Ni adatom on Ni(1 ML)/Cu(111), pseudomorphic | transition-state theory on RPBE with PBEsol's prefactor (remark: not checked against measurements; the added element's arrangement is assumed) | per-path rate constant for hopping in the lowest-barrier direction at 25 °C 7e+10 s⁻¹ | per-path rate constant for hopping in the lowest-barrier direction at 100 °C 1.5e+11 s⁻¹
a single Co adatom on Ru(0001) with a quarter monolayer of C | transition-state theory on RPBE with r2SCAN+rVV10's prefactor (remark: not checked against measurements; the added element's arrangement is assumed) | per-path rate constant for hopping in the lowest-barrier direction at 25 °C 87 s⁻¹ | per-path rate constant for hopping in the lowest-barrier direction at 100 °C 12000 s⁻¹ | per-path rate constant for hopping in the lowest-barrier direction at 250 °C 3.4e+06 s⁻¹ | per-path rate constant for hopping in the lowest-barrier direction at 400 °C 7.9e+07 s⁻¹
tungsten adatom on rhodium (111) | transition-state theory on PBEsol (remark: the same calculation in r2SCAN+rVV10 missed its lab check on barriers) | per-path rate constant for hopping in the lowest-barrier direction at 25 °C 38000 s⁻¹ | per-path rate constant for hopping in the lowest-barrier direction at 100 °C 1.4e+06 s⁻¹ | per-path rate constant for hopping in the lowest-barrier direction at 250 °C 9.1e+07 s⁻¹ | per-path rate constant for hopping in the lowest-barrier direction at 400 °C 9.1e+08 s⁻¹
Cu adatom on bare TaC(100) | transition-state theory on rev-vdW-DF2 with r2SCAN+rVV10's prefactor (remark: the same calculation in r2SCAN+rVV10 missed its lab check on barriers; only a scale, as the barrier is under 3 kT) | per-path rate constant for hopping in the lowest-barrier direction at 400 °C 1.1e+11 s⁻¹